Relaxed structures from a DFT study of Na on Zn's site at the perfect screw dislocation in ZnTe (F-43m)

They can include metastable forms and reference structures, such as a clean host or a free molecule. Learned potentials proposed many of the starting structures, and made any amorphous part.

The defect in the dipole's cell (NaTe288Zn287, charge +1, net moment 0.4 μB), relaxed in r2SCAN:
576
Lattice="22.9788 -21.1906 2.1604 22.2197 21.1906 -2.162 0 0 17.2967" pbc="T T T"
Zn 32.45 11.06 -1.037
Te 14.892 10.079 -0.86
Te 29.929 10.237 -0.815
Zn 14.907 7.429 -0.744
Zn 17.391 10.961 -0.688
Te 17.385 13.609 -0.683
Zn 27.394 14.599 -0.674
Te 19.935 6.578 -0.557
Te 27.44 6.678 -0.594
Te 22.414 10.141 -0.601
Zn 24.906 11.051 -0.635
Te 24.898 13.7 -0.583
Zn 19.874 14.513 -0.57
Zn 22.423 7.492 -0.526
Zn 19.963 3.931 -0.363
Zn 27.451 4.036 -0.398
Te 19.848 17.161 -0.424
Zn 22.327 18.08 -0.385
Te 24.984 3.106 -0.304
Te 22.227 20.724 -0.099
Te 22.645 -0.458 0.076
Zn 17.659 0.377 0.067
Zn 25.112 0.473 0.084
Te 15.214 -0.55 0.154
Te 30.014 -0.409 0.157
Te 6.103 3.156 0.341
Zn 22.719 -3.102 0.353
Te 27.76 -3.932 0.469
Zn 38.756 3.884 0.467
Zn 15.233 -3.167 0.563
Zn 30.277 -3.073 0.595
Zn 8.553 4.099 0.646
Te 36.278 2.968 0.709
Te 8.593 6.721 0.772
Te 32.816 -7.502 0.882
Zn 12.747 -6.664 0.96
Te 12.744 -4.032 0.968
Zn 33.73 7.514 0.976
Te 11.114 10.139 1.038
Zn 11.125 7.49 1.139
Te 33.72 10.163 1.082
Te 10.225 -7.481 1.242
Zn 35.335 -6.697 1.177
Te 35.332 -4.064 1.163
Te 31.195 6.764 1.315
Zn 13.63 10.97 1.271
Te 13.69 2.946 1.419
Zn 31.151 4.155 1.428
Zn 28.669 11.096 1.381
Zn 7.661 -3.082 1.542
Te 16.165 6.531 1.456
Te 18.653 10.09 1.49
Te 26.174 10.194 1.518
Te 28.669 13.744 1.46
Zn 16.122 14.483 1.468
Zn 37.811 -3.195 1.574
Zn 16.176 3.869 1.647
Te 23.692 6.632 1.646
Zn 18.659 7.438 1.581
Zn 26.18 7.547 1.573
Zn 21.146 10.999 1.557
Te 21.138 13.65 1.589
Zn 23.628 14.559 1.595
Te 5.148 -3.938 1.659
Te 21.247 3.062 1.834
Te 28.725 3.143 1.759
Zn 23.723 3.986 1.837
Te 23.598 17.209 1.751
Te 37.726 -0.572 1.984
Te 7.417 -0.413 1.97
Zn 40.203 0.389 2.097
Zn 2.466 0.473 2.071
Zn 13.819 0.318 2.214
Zn 21.378 0.427 2.201
Te 18.921 -0.504 2.252
Te 26.398 -0.407 2.274
Zn 24.081 -17.202 2.444
Zn 28.884 0.521 2.357
Zn 9.679 0.694 2.448
Te 21.605 -18.13 2.45
Te 23.993 -3.97 2.536
Zn 18.975 -3.147 2.545
Zn 4.835 4.042 2.516
Te 24.06 -14.558 2.631
Zn 26.479 -3.051 2.591
Te 40.058 3.011 2.575
Zn 19.037 -13.741 2.699
Zn 26.545 -13.641 2.698
Zn 21.526 -10.181 2.725
Te 21.525 -7.531 2.699
Zn 24.014 -6.62 2.69
Te 16.499 -4.055 2.716
Te 16.546 -14.646 2.825
Te 19.036 -11.09 2.796
Te 26.548 -10.995 2.758
Te 29.052 -7.448 2.822
Zn 16.509 -6.695 2.827
Te 31.586 -3.916 2.829
Te 9.866 3.253 2.839
Zn 29.044 -10.094 2.895
Zn 14.016 -10.197 3.019
Zn 31.563 -6.569 2.997
Te 34.244 -0.495 3.025
Zn 34.939 3.982 2.994
Te 14.01 -7.556 3.088
Te 35.012 6.625 3.082
Zn 11.5 -3.09 3.162
Zn 34.125 -3.077 3.297
Zn 32.451 11.058 3.29
Te 36.603 -7.577 3.371
Te 11.643 -0.498 3.434
Te 32.469 3.178 3.427
Te 12.393 6.577 3.357
Zn 8.963 -6.574 3.453
Zn 12.438 3.924 3.47
Zn 29.931 7.587 3.52
Te 14.892 10.079 3.464
Te 29.934 10.227 3.519
Te 8.971 -3.916 3.631
Zn 14.907 7.429 3.58
Zn 17.391 10.963 3.635
Te 17.384 13.61 3.64
Te 39.083 -4.065 3.745
Te 27.446 6.677 3.729
Te 22.413 10.143 3.723
Zn 24.906 11.052 3.69
Te 24.897 13.701 3.742
Zn 27.393 14.601 3.652
Te 19.934 6.58 3.766
Zn 22.423 7.494 3.796
Zn 19.874 14.515 3.754
Zn 41.561 -3.157 3.911
Zn 3.865 -3.072 3.862
Te 17.485 3.004 3.872
Zn 27.468 4.033 3.908
Te 19.848 17.163 3.899
Zn 22.328 18.082 3.938
Te 24.993 3.109 4.019
Zn 19.962 3.932 3.959
Te 41.49 -0.512 4.207
Te 3.723 -0.426 4.193
Zn 6.161 0.541 4.188
Te 22.229 20.726 4.221
Zn 36.371 0.319 4.308
Zn 43.951 0.427 4.251
Te 22.64 -0.459 4.39
Zn 17.658 0.378 4.389
Zn 25.103 0.471 4.377
Te 15.213 -0.55 4.478
Te 30.251 -0.379 4.474
Te 25.349 -18.083 4.581
Zn 20.323 -17.258 4.647
Te 20.242 -4.018 4.718
Zn 22.722 -3.102 4.674
Te 6.103 3.156 4.664
Te 20.304 -14.61 4.839
Zn 22.791 -13.694 4.805
Te 27.756 -3.941 4.783
Zn 38.761 3.882 4.803
Te 27.81 -14.51 4.861
Te 22.789 -11.046 4.883
Zn 25.28 -10.136 4.911
Te 25.28 -7.487 4.866
Zn 20.262 -6.664 4.859
Zn 15.232 -3.167 4.888
Zn 30.232 -2.987 4.876
Zn 15.298 -13.73 5.024
Zn 17.779 -10.21 4.975
Te 17.774 -7.565 4.977
Zn 27.775 -6.587 4.954
Te 36.26 2.971 5.015
Zn 8.553 4.1 4.97
Zn 30.297 -13.608 5.069
Te 15.281 -11.084 5.149
Te 30.307 -10.971 5.082
Te 8.593 6.721 5.096
Te 32.821 -7.495 5.206
Zn 32.825 -10.144 5.317
Zn 12.748 -6.665 5.285
Te 12.744 -4.033 5.293
Zn 33.732 7.507 5.292
Na 32.898 0.947 5.363
Te 11.115 10.14 5.361
Te 33.718 10.155 5.41
Zn 35.341 -6.682 5.499
Te 35.342 -4.046 5.498
Zn 11.125 7.49 5.463
Te 10.225 -7.483 5.568
Zn 31.217 4.07 5.6
Te 31.213 6.703 5.643
Zn 13.631 10.972 5.594
Te 13.69 2.946 5.743
Zn 28.668 11.096 5.705
Te 16.165 6.531 5.781
Te 18.652 10.091 5.814
Te 26.173 10.192 5.842
Te 28.668 13.743 5.785
Zn 16.122 14.482 5.793
Zn 37.825 -3.178 5.908
Zn 7.66 -3.082 5.867
Zn 18.658 7.439 5.904
Zn 26.179 7.544 5.89
Zn 21.145 11 5.881
Te 21.137 13.651 5.913
Zn 23.627 14.561 5.919
Te 5.147 -3.937 5.984
Zn 16.175 3.868 5.971
Te 23.691 6.632 5.968
Te 28.754 3.135 6.061
Te 23.596 17.211 6.076
Te 21.245 3.061 6.156
Zn 23.72 3.986 6.151
Te 37.811 -0.549 6.315
Te 7.416 -0.413 6.294
Zn 40.258 0.391 6.399
Zn 2.468 0.473 6.393
Zn 13.818 0.317 6.538
Zn 21.377 0.426 6.519
Zn 28.826 0.482 6.464
Te 18.92 -0.505 6.574
Te 26.362 -0.425 6.574
Te 21.608 -18.13 6.771
Zn 24.083 -17.202 6.766
Zn 9.679 0.694 6.772
Zn 4.836 4.042 6.84
Te 23.99 -3.977 6.86
Zn 18.974 -3.148 6.868
Zn 26.478 -3.067 6.902
Te 40.076 3.013 6.897
Te 24.06 -14.558 6.954
Zn 19.034 -13.745 7.026
Zn 26.545 -13.642 7.022
Zn 21.524 -10.184 7.049
Te 21.522 -7.535 7.023
Zn 24.012 -6.626 7.013
Te 16.498 -4.057 7.04
Te 19.033 -11.093 7.121
Te 26.546 -10.998 7.082
Te 29.045 -7.454 7.147
Te 31.55 -3.928 7.132
Te 16.54 -14.649 7.151
Zn 29.041 -10.099 7.219
Zn 16.507 -6.697 7.151
Te 9.866 3.254 7.162
Zn 14.014 -10.202 7.344
Zn 31.555 -6.58 7.32
Zn 35.034 3.935 7.302
Te 14.008 -7.559 7.413
Te 34.991 6.584 7.407
Zn 11.499 -3.091 7.487
Zn 34.074 -3.202 7.648
Te 34.27 -0.589 7.594
Zn 32.449 11.053 7.614
Te 36.603 -7.576 7.695
Te 12.393 6.577 7.68
Zn 8.961 -6.575 7.778
Te 11.643 -0.499 7.758
Zn 12.438 3.924 7.794
Zn 29.931 7.568 7.824
Te 14.891 10.079 7.788
Te 29.934 10.211 7.836
Te 32.462 3.212 7.863
Zn 14.907 7.43 7.904
Te 8.969 -3.917 7.956
Te 27.445 6.668 8.046
Te 22.412 10.142 8.047
Zn 17.391 10.963 7.96
Zn 24.904 11.051 8.013
Te 17.385 13.61 7.965
Zn 27.391 14.601 7.976
Te 39.092 -4.067 8.072
Te 19.933 6.579 8.09
Zn 22.422 7.493 8.118
Te 24.895 13.701 8.066
Zn 19.874 14.516 8.079
Zn 41.567 -3.151 8.236
Zn 3.863 -3.071 8.187
Te 17.485 3.003 8.196
Zn 27.468 4.024 8.197
Te 19.849 17.164 8.226
Te 24.993 3.107 8.333
Zn 19.962 3.931 8.281
Zn 22.328 18.083 8.264
Te 41.505 -0.508 8.534
Te 3.723 -0.425 8.518
Zn 6.161 0.541 8.513
Zn 32.308 0.678 8.543
Te 22.234 20.727 8.549
Zn 36.512 0.342 8.591
Zn 43.961 0.428 8.577
Te 22.635 -0.462 8.71
Zn 17.658 0.376 8.713
Zn 25.095 0.474 8.69
Te 15.213 -0.551 8.802
Te 30.015 -0.424 8.808
Te 25.349 -18.083 8.904
Zn 20.334 -17.251 8.97
Te 20.238 -4.022 9.041
Zn 22.718 -3.106 8.996
Te 6.104 3.156 8.988
Zn 22.796 -13.691 9.129
Te 27.756 -3.937 9.111
Zn 38.781 3.885 9.126
Te 20.309 -14.605 9.164
Te 27.81 -14.511 9.185
Te 22.791 -11.044 9.207
Zn 25.281 -10.135 9.236
Te 25.279 -7.487 9.191
Zn 20.257 -6.669 9.183
Zn 15.232 -3.169 9.212
Zn 30.273 -3.081 9.238
Zn 17.771 -10.22 9.3
Te 17.769 -7.573 9.301
Zn 27.774 -6.587 9.279
Te 36.298 2.955 9.345
Zn 8.554 4.098 9.294
Zn 15.284 -13.75 9.353
Zn 30.297 -13.61 9.393
Te 30.306 -10.973 9.406
Te 8.593 6.72 9.42
Te 15.272 -11.101 9.473
Te 32.821 -7.499 9.53
Zn 32.824 -10.148 9.641
Zn 12.746 -6.667 9.61
Te 12.743 -4.035 9.617
Zn 33.73 7.496 9.623
Te 11.115 10.138 9.686
Te 33.715 10.145 9.732
Zn 35.346 -6.702 9.834
Te 35.348 -4.073 9.842
Zn 11.125 7.489 9.787
Te 10.224 -7.487 9.892
Zn 13.632 10.965 9.922
Te 31.2 6.709 9.967
Zn 28.669 11.089 10.022
Te 13.69 2.945 10.068
Zn 31.14 4.09 10.077
Te 16.165 6.53 10.105
Te 18.652 10.09 10.138
Te 28.668 13.738 10.105
Zn 16.125 14.48 10.12
Zn 37.831 -3.181 10.229
Zn 7.658 -3.082 10.192
Zn 18.658 7.437 10.229
Zn 26.179 7.539 10.211
Te 26.173 10.187 10.163
Zn 21.144 11 10.206
Te 21.135 13.651 10.239
Zn 23.626 14.56 10.244
Te 5.144 -3.937 10.309
Zn 16.176 3.867 10.296
Te 23.691 6.629 10.29
Te 28.7 3.143 10.402
Te 23.594 17.211 10.403
Te 21.247 3.059 10.478
Zn 23.722 3.984 10.473
Te 7.413 -0.413 10.621
Te 37.824 -0.563 10.662
Zn 40.262 0.38 10.729
Zn 2.471 0.475 10.719
Zn 21.375 0.424 10.842
Te 18.919 -0.507 10.898
Te 26.323 -0.429 10.904
Zn 13.819 0.316 10.863
Zn 28.757 0.529 10.905
Te 21.613 -18.128 11.095
Zn 24.086 -17.2 11.09
Zn 9.678 0.692 11.098
Te 23.983 -3.98 11.185
Zn 18.973 -3.15 11.192
Zn 26.469 -3.074 11.231
Te 40.083 3.007 11.223
Zn 4.837 4.043 11.164
Te 24.062 -14.556 11.279
Zn 26.547 -13.641 11.346
Te 21.519 -7.535 11.348
Zn 24.008 -6.628 11.338
Zn 19.037 -13.742 11.351
Te 19.032 -11.092 11.445
Te 26.548 -10.996 11.407
Zn 21.523 -10.184 11.374
Te 16.496 -4.06 11.364
Te 16.545 -14.648 11.476
Zn 29.043 -10.097 11.543
Te 29.047 -7.451 11.471
Zn 16.505 -6.7 11.475
Te 31.571 -3.93 11.474
Te 9.865 3.252 11.487
Zn 31.56 -6.587 11.646
Zn 35.036 3.929 11.62
Zn 14.011 -10.207 11.668
Te 14.006 -7.565 11.736
Te 34.24 -0.513 11.74
Te 34.994 6.581 11.732
Zn 11.499 -3.092 11.811
Zn 32.449 11.052 11.937
Te 36.607 -7.584 12.027
Zn 34.09 -3.11 11.958
Te 12.393 6.575 12.005
Zn 8.961 -6.577 12.101
Te 11.643 -0.5 12.082
Zn 12.437 3.923 12.118
Te 14.893 10.075 12.115
Te 32.463 3.249 12.205
Zn 14.908 7.426 12.23
Zn 29.925 7.578 12.157
Te 29.932 10.217 12.159
Te 8.969 -3.919 12.279
Zn 17.392 10.96 12.286
Zn 24.905 11.048 12.335
Te 17.385 13.607 12.292
Zn 27.392 14.6 12.295
Te 39.09 -4.07 12.4
Te 19.934 6.577 12.414
Te 27.439 6.677 12.376
Zn 22.423 7.491 12.443
Te 22.413 10.14 12.37
Te 24.897 13.698 12.388
Zn 19.873 14.515 12.406
Zn 3.86 -3.07 12.513
Te 17.487 3.002 12.52
Zn 41.565 -3.152 12.563
Zn 19.964 3.929 12.606
Zn 27.444 4.039 12.558
Te 19.844 17.163 12.555
Zn 22.324 18.082 12.591
Zn 32.259 0.702 12.661
Te 24.979 3.106 12.665
Te 3.718 -0.424 12.847
Zn 6.157 0.541 12.84
Te 41.511 -0.51 12.866
Zn 36.425 0.337 12.91
Zn 43.964 0.428 12.905
Te 22.22 20.726 12.885
Te 22.622 -0.464 13.04
Zn 17.661 0.375 13.039
Zn 25.077 0.473 13.031
Te 15.215 -0.551 13.127
Te 30.008 -0.417 13.13
Te 25.351 -18.081 13.229
Zn 20.337 -17.252 13.296
Zn 22.716 -3.107 13.324
Te 6.102 3.156 13.314
Te 20.237 -4.023 13.367
Te 27.749 -3.938 13.438
Zn 38.775 3.881 13.445
Te 20.31 -14.606 13.488
Te 27.812 -14.509 13.51
Zn 22.796 -13.691 13.453
Te 22.79 -11.044 13.531
Te 25.278 -7.487 13.515
Zn 20.256 -6.67 13.508
Zn 15.232 -3.169 13.536
Zn 17.77 -10.219 13.625
Zn 25.281 -10.135 13.56
Te 17.768 -7.573 13.626
Zn 27.773 -6.59 13.605
Zn 30.259 -3.083 13.558
Zn 8.553 4.098 13.618
Zn 15.286 -13.749 13.678
Zn 30.298 -13.609 13.717
Te 30.307 -10.971 13.73
Te 36.29 2.958 13.671
Te 8.593 6.72 13.744
Te 15.271 -11.101 13.798
Te 32.823 -7.498 13.855
Zn 12.746 -6.668 13.933
Te 12.743 -4.036 13.94
Zn 32.826 -10.147 13.965
Zn 33.728 7.5 13.951
Te 11.114 10.138 14.01
Zn 35.342 -6.68 14.149
Te 35.34 -4.046 14.15
Zn 11.125 7.488 14.111
Te 33.717 10.15 14.056
Te 10.224 -7.488 14.215
Zn 13.63 10.969 14.244
Te 31.196 6.727 14.296
Zn 28.665 11.099 14.344
Te 13.691 2.946 14.392
Zn 31.15 4.106 14.401
Te 16.166 6.529 14.43
Te 28.668 13.745 14.428
Zn 16.12 14.478 14.443
Zn 7.659 -3.082 14.514
Zn 26.176 7.544 14.545
Te 18.654 10.088 14.463
Te 26.172 10.191 14.489
Zn 21.147 10.997 14.53
Te 5.146 -3.937 14.63
Zn 37.823 -3.17 14.55
Zn 16.177 3.867 14.62
Te 23.69 6.63 14.617
Zn 18.66 7.436 14.553
Te 21.139 13.648 14.562
Zn 23.629 14.558 14.567
Te 28.707 3.155 14.734
Te 23.597 17.208 14.724
Te 21.244 3.059 14.806
Zn 23.717 3.985 14.809
Te 7.416 -0.412 14.943
Te 37.802 -0.55 14.965
Zn 40.245 0.386 15.044
Zn 2.461 0.473 15.05
Te 18.922 -0.506 15.227
Te 26.33 -0.424 15.231
Zn 13.82 0.317 15.187
Zn 21.38 0.425 15.181
Zn 28.764 0.543 15.242
Te 21.616 -18.128 15.422
Zn 24.087 -17.199 15.415
Zn 9.679 0.694 15.42
Te 23.987 -3.977 15.511
Zn 18.973 -3.149 15.518
Te 40.078 3.011 15.547
Zn 4.835 4.042 15.49
Te 24.063 -14.556 15.603
Zn 26.474 -3.069 15.564
Zn 19.036 -13.742 15.674
Zn 26.547 -13.64 15.67
Te 26.548 -10.995 15.731
Zn 21.524 -10.183 15.698
Te 21.521 -7.534 15.672
Zn 24.01 -6.625 15.663
Te 16.497 -4.058 15.689
Te 16.544 -14.649 15.8
Te 19.033 -11.092 15.769
Te 29.046 -7.45 15.796
Zn 16.506 -6.698 15.8
Te 31.565 -3.927 15.793
Te 9.866 3.253 15.811
Zn 29.043 -10.097 15.867
Zn 35.032 3.934 15.947
Zn 14.012 -10.204 15.992
Zn 31.558 -6.584 15.969
Te 14.007 -7.562 16.06
Zn 11.5 -3.091 16.134
Te 34.224 -0.508 16.063
Te 34.996 6.589 16.057
Te 36.602 -7.578 16.343
Zn 34.084 -3.103 16.273
Te 12.393 6.576 16.329
Zn 8.962 -6.575 16.423
Te 11.644 -0.499 16.405
Zn 12.438 3.924 16.442
Te 32.462 3.275 16.526
Zn 29.918 7.602 16.48
Te 8.97 -3.917 16.602
Te 39.083 -4.069 16.719
Zn 3.864 -3.073 16.835
Te 17.486 3.003 16.845
Zn 41.557 -3.152 16.89
Zn 32.252 0.734 16.985
Te 41.466 -0.51 17.201
Te 3.723 -0.427 17.168
Zn 36.411 0.368 17.196
Zn 43.934 0.425 17.239
Zn 6.16 0.541 17.162
Te 25.348 -18.083 17.555
Zn 20.333 -17.251 17.617
Te 20.24 -4.019 17.691
Te 20.31 -14.605 17.811
Te 27.81 -14.511 17.834
Zn 22.796 -13.69 17.777
Te 25.281 -7.484 17.839
Zn 20.259 -6.667 17.833
Te 22.792 -11.042 17.855
Zn 17.773 -10.216 17.949
Zn 25.282 -10.133 17.885
Te 17.77 -7.57 17.95
Zn 27.775 -6.583 17.931
Zn 15.286 -13.745 18.001
Zn 30.296 -13.611 18.042
Te 15.274 -11.096 18.122
Te 30.305 -10.973 18.054
Zn 32.823 -10.151 18.29
